First-principles data

Calculations on AlGaHfTl in F222 with BEEF-vdW yield a cell volume per atom of 20 Å^3/atom.

Calculations on an Au<sub>2</sub>NiZn(110) slab in P4mm (4.0 Å film) with PBEsol yield a vacuum work function of 5.0 eV.

Calculations on a sheet of Ti3Se2 in I4/mmm (1 layer) with r2SCAN yield a DOS near E<sub>F</sub> (about ±0.2 eV) of 0.412 states/eV per atom.

Calculations on a BiGaIn<sub>2</sub>S<sub>6</sub>(010) slab in P2<sub>1</sub>/m (3.8 Å film) with HISS+SOC (remark: doubtful: it includes the strain energy of another functional's geometry) yield a γ<sub>surf</sub> of 0.1 J m⁻².

With HSE06, we obtain for S substituting for P in Ni5InP in P4/mmm (1 in 4) a DOS near E<sub>F</sub> (about ±0.4 eV) of 0.223 states/eV per atom.

With r2SCAN, we obtain for Zn incorporated on the Al sublattice in paraelectric barium aluminate (1 in 12) a total spin moment m<sub>s</sub> of the cell of 1 μ_B and a highest spin moment of any atom of 0.157 μ_B.

With r2SCAN, we obtain for Au substituting for Zn in stannite Cu2ZnSiS4 in I-42m (1 in 4) a unit-cell edge length a of 5.272 Å, a c lattice constant of 10.41 Å, an average bond length at the dopant site (4 nearest neighbors) of 2.453 Å and a change in cell volume per atom of 1.060 %.

With r2SCAN, we obtain for Cl incorporated on the F sublattice (next to 1 Mg and 2 Mn) in F<sub>4</sub>MgMn in P2<sub>1</sub>/c (1 in 24) a total spin moment m<sub>s</sub> of the cell of 0.000 μ_B and a highest spin moment of any atom of 4.427 μ_B.

With PBEsol, we obtain for O incorporated on the C sublattice in CHf<sub>3</sub>N<sub>2</sub>Nb in I4mm (1 in 5) a ΔE<sub>sub</sub> of -2.5 eV.

With SCAN, we obtain for a freestanding sheet of ordered In<sub>0.25</sub>Ga<sub>0.75</sub>Se (remark: doubtful) a valence band maximum below the vacuum level of 6.1 eV.

With LDA, we obtain for Hf<sub>2</sub>S<sub>5</sub>SeSn in Cm a hole effective mass m<sub>h</sub>* harmonically averaged over directions of 0.458 m0.

Calculations on a neutral Y-on-Au antisite in Au<sub>2</sub>RhY in I4/mmm (36-atom cell, from the pure elements) with N12 (remark: doubtful: it includes the strain energy of another functional's geometry) yield a formation energy of -0.1 eV.

With HSE06, we obtain for the (101) surface of RhAuIn4 in P4/mmm (11.1 Å film) a vacuum work function of 4.0 eV.

Calculations on C incorporated on the N sublattice (site 2 of 4) in GaN<sub>6</sub>Sc<sub>5</sub> in Pmmm (1 in 24) with PBEsol yield a ΔE<sub>sub</sub> of 3.7 eV.

With LDA, we obtain for a BeCs<sub>4</sub>P<sub>2</sub>(10-10) slab in R-3m (8.6 Å film) a valence band maximum below the vacuum level of 1.7 eV.

Calculations on a neutral Ba vacancy defect in Ba<sub>2</sub>BiO<sub>6</sub>Yb in R-3 (30-atom cell, from the pure elements) with r2SCAN+rVV10 (remark: doubtful: it includes the strain energy of another functional's geometry) yield a formation energy of 9.7 eV.

With PBEsol+DMFT, we obtain for Ni incorporated on the Co sublattice in Al<sub>11</sub>Co in P-3m1 (1 in 4) a largest screened d-shell local moment in the paramagnetic phase of 0.362 μ_B and a highest instantaneous on-site magnetic moment of the d electrons of 1.377 μ_B.

Calculations on Ag<sub>3</sub>Au<sub>5</sub>Ti<sub>6</sub> in Amm2 with r2SCAN (remark: doubtful) yield a cell volume per atom of 17 Å^3/atom.

Calculations on a CdHg<sub>4</sub>SeTe<sub>4</sub>(010) slab in Imm2 (6.8 Å film) with HISS yield a calculated smallest valence-to-conduction band gap at the same k-point of 1.398 eV.

With r2SCAN, we obtain for Li substituting for Mo in TaMoN in P4/nmm (25% Li) a DOS near E<sub>F</sub> (about ±0.4 eV) of 0.389 states/eV per atom.

With SCAN, we obtain for GeSiTa in P3<sub>1</sub>12 a cell volume per atom of 15 Å^3/atom.

With PBEsol, we obtain for the (001) surface of Ti3Cr2N5 in Immm (21.9 Å film) a DOS near E<sub>F</sub> (about ±0.2 eV) of 0.378 states/eV per atom, a spin polarization near E<sub>F</sub> of -15.29 % and a highest spin moment of any atom of 1.876 μ_B.

With EAM (force field), we obtain for a Pd<sub>3</sub>Ta(001) slab in Pmmn (9.7 Å film) a γ<sub>surf</sub> of 1.3 J m⁻².

Calculations on In4GaTe5 in Immm with MACE-MPA-0 (machine-learned potential) yield a cell volume per atom of 30 Å^3/atom.

Calculations on a neutral Ti vacancy defect in CaMg<sub>2</sub>O<sub>7</sub>Ti<sub>2</sub> in Imm2 (24-atom cell, from the pure elements) with PBEsol yield a formation energy of 14.8 eV.

With EAM (force field), we obtain for Fe3CoNi12 in Amm2 a K<sub>0</sub> of 166 GPa.

Calculations on Se incorporated on the Te sublattice in chalcopyrite silver indium telluride (1 in 16) with r2SCAN+SOC (remark: doubtful: it includes the strain energy of another functional's geometry) yield a ΔE<sub>sub</sub> of -0.3 eV.

With BEEF-vdW, we obtain for a film, in (10-10) orientation, of Mn<sub>3</sub>Sn (about 9 Å thick) (remark: doubtful) a vacuum work function of 4.7 eV.

Calculations on LuSc3H4O4Se4 in Cm with HSE06 yield an enthalpy of mixing ΔH<sub>mix</sub> from the P21/m end members LuHOSe and ScHOSe of 4.226 meV per atom.

Calculations on Mn incorporated on the Ni sublattice in Ge<sub>3</sub>Ni<sub>2</sub>Zr<sub>2</sub> in P2<sub>1</sub>/m (1 in 8) with LDA (remark: doubtful: it includes the strain energy of another functional's geometry) yield a ΔE<sub>sub</sub> of 0.7 eV.

With r2SCAN, we obtain for a neutral La-on-Mg antisite in MgLaCuGa in F-43m (32-atom cell) an average outward relaxation of the first-neighbor shell around the defect of 0.100 Å and a largest displacement of a host atom of 0.113 Å.

With optB88-vdW, we obtain for Ge incorporated on the Al sublattice in AlFeMnV in F-43m (1 in 8) a DOS near E<sub>F</sub> (about ±0.4 eV) of 0.812 states/eV per atom, a spin polarization near E<sub>F</sub> of -49.37 %, a total spin moment m<sub>s</sub> of the cell of 6.686 μ_B and a highest spin moment of any atom of 0.704 μ_B.